Calculated properties

Calculations on a (001)-oriented surface of potassium tetrachloridoferrate(III) (KFeCl4) (P21/c) (thickness t = 4.9 Å) with r²SCAN yield a net magnetic moment of 0.83 μB per atom. Calculations on a sheet of MnTe2S6 (C2/m) (1 layer) with HSEsol yield a net magnetic moment of 0.33 μB per atom. With WC, we obtain for a (110)-oriented surface of MgYAu2 (P4/mmm) (thickness t = 4.8 Å) a work function of 3.54 eV. With HSE, we obtain for a (010)-oriented surface of SrLaCuSe3 (P21/m) (thickness t = 8.2 Å) an ionization potential of 5.20 eV.